First-principles data

formula & symmetry & case & functional & remark & result \\
\hline
Cr3N2 & R-3c, No. 167 & (0001) face, 9.4-Å-thick slab & OFR2 & - & average DOS within approximately ±0.2 eV of the Fermi level 0.876 states/eV per atom \\
Ge7Si6C3 & R3m, No. 160 & As at the Ge position (AsGe) (site 1 of 7), 4.76% As-doped & GFN1-xTB (tight binding) & doubtful: it relaxed to a cell whose proportions differ from the given one's by over 8% & average DOS within approximately ±0.4 eV of the Fermi level 0.174 states/eV per atom \\
Ag2TeI6 & P-31m & sheet, 1 layer & rVV10 & - & E_vac − E_CBM 4.58 eV \\
NiAu2 & C2/m, No. 12 & - & PBEsol & without LO-TO splitting & top zone-centre optical mode 231 1/cm \\
Ba2Se3 & Cmc21 & (010) surface, 13.2 Å film & r²SCAN & doubtful: it includes the strain energy of another functional's geometry & surface energy 0.38 J/m2 \\
ScNiGa2 & Cmcm, No. 63 & (010) face, 18.9-Å-thick slab & PBEsol & - & average DOS within approximately ±0.2 eV of the Fermi level 0.498 states/eV per atom \\
Rb2TeSeS4 & P1, No. 1 & - & MACE-MPA-0 (machine-learned potential) & - & ΔHf -0.49 eV/atom \\
ZnSiCS & P3m1 & - & PBEsol & - & highest phonon frequency at q = 0 for the cell used in the calculation 699.1 1/cm \\
MgCd3Ta2Pd18 & I4mm, No. 107 & - & r²SCAN & - & ΔHf -0.43 eV/atom \\
2H epsilon-gallium selenide & - & Pb at the Se position (PbSe) (site 2 of 2), substituted fraction x = 1/16 & r2SCAN+rVV10 & - & unit-cell parameter a 3.748 angstrom; cell parameter along the c axis 16.36 angstrom; average nearest-neighbor distance at the 3-coordinate dopant site 2.842 angstrom; change in average atomic volume 1.397 % \\
La2Co2Ge2N & C2/m, No. 12 & (010) face, 5.9-Å-thick slab & HSE06 & - & average DOS within approximately ±0.2 eV of the Fermi level 0.575 states/eV per atom \\
ZrCuSn & P-6m2, No. 187 & (11-20) face, 4.4-Å-thick slab & PBEsol & - & calculated bandgap energy 0.00 eV \\
Cd2Hg2ZnSe2S3 & Cm, No. 8 & - & HSE06 & - & calculated bandgap energy 1.09 eV \\
Mg3La4Ge & P4/mmm, No. 123 & (110) face, 11.1-Å-thick slab & r2SCAN+SOC & - & average DOS within approximately ±0.2 eV of the Fermi level 0.840 states/eV per atom \\
delafossite ScCuO2 & R-3m, No. 166 & Se at the Cu position (SeCu), substituted fraction x = 1/7 & r²SCAN & - & total spin magnetic moment of the cell 1 μB; highest spin moment of any atom 0.181 μB \\
MgCd2SSe2 & P3m1, No. 156 & (11-20) face, 9.7-Å-thick slab & LDA & - & calculated bandgap energy 0.00 eV \\